First-principles data

formula; space group; system; functional; remark; mean transverse strain [%]
ζ′-Au5Sn; -; -1% uniaxial strain along [11-20]; DFT (PBE); -; 0.434
ferroelectric LiTaO3; -; -2% uniaxial strain along [11-20]; DFT (PBEsol); -; 0.436
In2Ga2SSe3; P3m1; +1% uniaxial strain along [1-100]; PBE+D3(BJ); -; -0.261
HfZrS3Se; P3m1; +2% uniaxial strain along [0001]; PBE+D3(BJ); -; -0.090
palmierite-type Ba3Nb2O8; -; +1.5% uniaxial strain along [1-100]; r2SCAN meta-GGA; -; -0.398
RhCo3Ni4Al8; P4/mmm; -1.2% uniaxial strain along [001]; DFT-LDA; -; 0.501
CrMoN2; P3m1; -2% uniaxial strain along [1-100]; DFT (PBE); -; 0.466
NdFeNi4; P-6m2; -3.6% uniaxial strain along [0001]; DFT (PBEsol); -; 1.556
FeCoNi; P3m1; -2% uniaxial strain along [0001]; DFT (PBEsol); -; 0.534
AlB5N6; P3m1; -2% uniaxial strain along [1-100]; DFT (PBE); -; 0.262
TaWTe8; P422; -1.5% uniaxial strain along [001]; DFT (PBE); -; 0.197
Zr6CoAl2; P-62m; +4.5% uniaxial strain along [11-20]; DFT (PBEsol); -; -1.203
PdCoO2 delafossite; -; +1.2% uniaxial strain along [11-20]; DFT (PBE); -; -0.304
Cr3O; P-31c; +2.4% uniaxial strain along [0001]; DFT (PBEsol); doubtful; -1.006
GaAlO3; R3c; +3% uniaxial strain along [0001]; DFT (PBEsol); -; -0.587
TaWTi2N4; P3m1; +2.4% uniaxial strain along [0001]; DFT (PBEsol); -; -0.556